Simulation summary

PBEsol predicts that the (110) surface plane of tetragonal CaSc₄Zn₅ (space group P4/mmm, #123) (d_slab = 4.7 Å) has a work function of 3.46 eV.

r2SCAN+rVV10 gives the (010) surface plane of orthorhombic CaMgNi₂In₄ (space group Amm2, #38) (d_slab = 4.2 Å) a work function of 3.49 eV.

HISS gives the (112̄0) surface plane of rhombohedral La₂IrAg (space group R3̄m, #166) (d_slab = 4.2 Å) a work function of 3.02 eV.

r2SCAN+rVV10 predicts that the (010) surface plane of monoclinic Ni₃Sn₂Sb₂ (space group Cm, #8) (d_slab = 4.0 Å) has a work function of 4.65 eV.

r2SCAN+SOC gives the (001) surface of ZrTiN (space group C2/m) (9.9 Å film) a work function of 3.82 eV.

r2SCAN+D3(BJ) predicts that the (101) surface plane of tetragonal Hf₅Te₄ (space group I4/m, #87) (d_slab = 14.1 Å) has a work function of 3.67 eV.

MS-B86bl predicts that the (101) surface plane of tetragonal TaAl₆ (space group I4/mmm, #139) (d_slab = 8.4 Å) has a work function of 3.84 eV.

N12 predicts that a slab model of the (101) surface of CaY₄Pt₅ (slab thickness ca. 10 Å, Miller indices {510} in the underlying cubic lattice, Pd substitution at the outermost Pt positions) has a work function of 3.30 eV.